DFT results

| Crystal | Symmetry | System | Functional | Theoretical bandgap [eV] | observed |
|---|---|---|---|---|---|
| hcp Y | P63/mmc | -1.5% uniaxial strain along [11-20] | r2SCAN | 0.00 | unstrained Y (α, P63/mmc): band gap 0 eV (a metal, no gap) |
| cubic strontium titanium oxide | - | - | TPSS | 2.10 | band gap 3.2 eV (cubic perovskite) |
| 2H-carborundum | - | - | HSE06 | 3.24 | band gap 3.2 eV (2H) |
| Mo$_2$Nb$_2$CN$_3$ | P2/m | -1% uniaxial strain along [010] | PBEsol | 0.00 | - |
| MoTiS$_4$ | P$\bar{6}$m2 | on the lattice of ZrMoS4 | LDA (VWN) | 0.00 | - |
| Al8As7Sb | Pm | -1% biaxial strain in the (001) plane | HSE06@PBE | 1.85 | - |
| TaNbP2 | C2 | - | HSE06 | 0.00 | - |
| Na$_6$CS | P$\bar{6}$m2 | - | r2SCAN | 0.00 | - |
| ZrTiS4 | P-4m2 | at 6 GPa | rSCAN | 0.30 | - |
| Sr3Hf2TaO9 | P4/mmm | - | r2SCAN | 0.00 | - |
| thiospinel zinc thiochromite | - | - | HSE06 | 1.53 | - |
| Sn5STe4 | I4/mmm | +0.5% biaxial strain in the (001) plane | r2SCAN | 0.00 | - |